With HSE06 ΔSCF on r2SCAN+rVV10 geometries, we obtain for a surface Hf atom (bonded to 3 O and 3 F; 2.7 Å below the adsorbate-free surface's top heavy atom) beside intact adsorbed N2H4 on non-crystalline HfO2 carrying 6.7 fluorine atoms per nm² of surface (coverage 0.84 × 10¹⁴ cm⁻²) (remark: its lab check passed, but had no case like this; one small patch, and a learned potential made the glass; the surface is metastable, as it has a lower form; its calibration, in a metal, may not carry over; a bond of the surface opens; less sure for a transition metal in a compound) a BE(Hf 4f7/2) relative to E_vac of the surface prior to adsorption (single-line experimental calibration) of 22.80 eV.